{"formula": "amorphous SiO2 with 4.1 OH/nm²", "case": "reaction [C4H11O2Si]* + Mo(CO)6 → [C4H11O2Si]Mo(CO)5* + CO at a full inhibitor layer of butyltrihydroxysilane (bound by Si(nBu)(OH)3 + H* → SiC4H11O2* + H2O; 2.8 per nm²), 1.45 nm² cell, gas at 10 Pa", "xc": "transition-state theory on ωB97M-V//r²SCAN+rVV10", "remark": "not checked against measurements; an unconfirmed saddle; one patch of a glass that a learned potential made; the separated products may be too high; the slab has a lower form; with estimated vibrations", "log10 of net reaction events per site per second at 150 °C, disregarding competing reactions": -8.7, "log10 of net reaction events per site per second at 250 °C, disregarding competing reactions": -7.0, "log10 of net reaction events per site per second at 350 °C, disregarding competing reactions": -5.9}
{"formula": "amorphous HfO2 with 6.7 OH/nm²", "case": "reaction [C6H6N]* + MoO2Cl2 → Cl* + [C6H6N]MoO2Cl at a full inhibitor layer of aniline (bound by aniline + OH* → C6H6N* + H2O; 4.2 per nm²), less one molecule per cell,, 1.19 nm² cell, gas at 10 Pa", "xc": "transition-state theory on r²SCAN+rVV10", "remark": "not checked against measurements; from a constrained structure, not a true saddle; in the adsorbed product the ligand only bridges to the surface; one patch of a glass that a learned potential made; the constraint may raise the top; with estimated vibrations", "log10 of net reaction events per site per second at 250 °C, disregarding competing reactions": -1.0, "log10 of net reaction events per site per second at 400 °C, disregarding competing reactions": -1.1, "log10 of net reaction events per site per second at 550 °C, disregarding competing reactions": -1.1}
{"formula": "amorphous Al2O3 with 7.2 OH/nm²", "case": "reaction [C2H5O]* + Mo(PhEt)2 → [C2H5O]Mo(PhEt)* + PhEt (Mo(PhEt)2 = bis(ethylbenzene)molybdenum) at a full inhibitor layer of ethanol (bound by EtOH + OH* → C2H5O* + H2O; 5.4 per nm²), 1.11 nm² cell, gas at 10 Pa", "xc": "transition-state theory on HSE06-D3(BJ)//r²SCAN+rVV10", "remark": "not checked against measurements; an unconfirmed saddle; crowded by its periodic images; one patch of a glass that a learned potential made; the separated products may be too high; the slab has a lower form; with estimated vibrations", "log10 of net reaction events per site per second at 150 °C, disregarding competing reactions": -29.9, "log10 of net reaction events per site per second at 250 °C, disregarding competing reactions": -24.6, "log10 of net reaction events per site per second at 350 °C, disregarding competing reactions": -21.0}
{"formula": "bare Ru(0001)", "case": "reaction HfCl4 → HfCl3* + Cl* at a full inhibitor layer of benzotriazole (bound by benzotriazole → C6H5N3*; 1.9 per nm²), 1.57 nm² cell, gas at 10 Pa", "xc": "transition-state theory on r²SCAN+rVV10", "remark": "not checked against measurements; the product can fall back, so it assumes a further step that takes 1 s; with estimated vibrations", "log10 of net reaction events per site per second at 150 °C, disregarding competing reactions": -2.1, "log10 of net reaction events per site per second at 250 °C, disregarding competing reactions": -1.6, "log10 of net reaction events per site per second at 350 °C, disregarding competing reactions": -1.2}
{"formula": "clean W(110) surface", "case": "reaction Mo(C6H6)2 → C12H11Mo* + H* (by C-H scission) at a full inhibitor layer of butanethiol (bound by BuSH → C4H9* + S* + ½ H2; 2.7 per nm²), less one molecule per cell,, 1.48 nm² cell, gas at 10 Pa", "xc": "transition-state theory on r²SCAN+rVV10", "remark": "not checked against measurements; a by-product's leaving isn't counted; a higher saddle may lie on the way; a spectator ligand has slipped on or left its metal; a structure isn't fully relaxed; an unconfirmed saddle; assumes that the H is carried off; other bonds change too; the inhibitors move aside, over an unknown barrier; with estimated vibrations", "log10 of net reaction events per site per second at 150 °C, disregarding competing reactions": 4.2, "log10 of net reaction events per site per second at 250 °C, disregarding competing reactions": 4.2, "log10 of net reaction events per site per second at 350 °C, disregarding competing reactions": 4.1}
{"formula": "clean Cu(111) surface", "case": "reaction MoO2Br2 → MoO2Br* + Br*, 0.88 nm² cell, gas at 10 Pa", "xc": "transition-state theory on optB88-vdW//r²SCAN+rVV10", "remark": "r2SCAN+rVV10 missed its lab check on sticking probabilities; a structure isn't fully relaxed; an unconfirmed saddle; the product can fall back, so it assumes a further step that takes 1 s; with estimated vibrations", "log10 of net reaction events per site per second at 150 °C, disregarding competing reactions": 4.0, "log10 of net reaction events per site per second at 250 °C, disregarding competing reactions": 1.2, "log10 of net reaction events per site per second at 350 °C, disregarding competing reactions": -1.1, "log10 of net reaction events per site per second at 450 °C, disregarding competing reactions": -2.7}
{"formula": "clean Mo(110) surface", "case": "reaction Hf(NMe2)4 → C8H23HfN4* + H* (by C-H scission; Hf(NMe2)4 = tetrakis(dimethylamido)hafnium) at a full inhibitor layer of acetic acid (bound by AcOH → C2H3O* + O* + ½ H2; 3.9 per nm²), less one molecule per cell,, 1.54 nm² cell, gas at 10 Pa", "xc": "transition-state theory on optB88-vdW//r²SCAN+rVV10", "remark": "not checked against measurements; an unconfirmed saddle; assumes that the H is carried off; with estimated vibrations", "log10 of net reaction events per site per second at 150 °C, disregarding competing reactions": 4.1, "log10 of net reaction events per site per second at 250 °C, disregarding competing reactions": 4.1, "log10 of net reaction events per site per second at 350 °C, disregarding competing reactions": 4.0}
{"formula": "amorphous Si3N4 with 4.3 NH2 and 4.3 NH per nm²", "case": "reaction N-H* + Hf(NMe2)4 → N-Hf(NMe2)3* + HNMe2 (Hf(NMe2)4 = tetrakis(dimethylamido)hafnium) at a full inhibitor layer of dichlorodimethylsilane (bound by SiMe2Cl2 + H* → SiC2H6Cl* + HCl; 2.6 per nm²), less one molecule per cell,, 1.16 nm² cell, gas at 10 Pa", "xc": "transition-state theory on ωB97M-V//r²SCAN+rVV10", "remark": "not checked against measurements; its edge-sharing tetrahedra may be unusually reactive; one patch of a glass that a learned potential made; the slab has a lower form; with estimated vibrations", "log10 of net reaction events per site per second at 150 °C, disregarding competing reactions": -5.5, "log10 of net reaction events per site per second at 250 °C, disregarding competing reactions": -5.6, "log10 of net reaction events per site per second at 350 °C, disregarding competing reactions": -5.7}
{"formula": "pristine (100) surface of TiN", "case": "reaction MoF6 → MoF6* (between the inhibitors) at a full inhibitor layer of ethanol (bound by EtOH → C2H5O* + ½ H2; 6.7 per nm²), 1.78 nm² cell, gas at 10 Pa", "xc": "transition-state theory on rev-vdW-DF2//r²SCAN+rVV10", "remark": "not checked against measurements; each molecule is taken to wait as the bound ion; from a constrained structure, not a true saddle; its electronic state is in doubt; the adsorbed precursor is ionized, so this holds only at about one per cell; the product can fall back, so it assumes a further step that takes 1 s; the top may be a constrained point on the way into the layer; with estimated vibrations", "log10 of net reaction events per site per second at 250 °C, disregarding competing reactions": -1.2, "log10 of net reaction events per site per second at 400 °C, disregarding competing reactions": -3.8, "log10 of net reaction events per site per second at 550 °C, disregarding competing reactions": -5.6}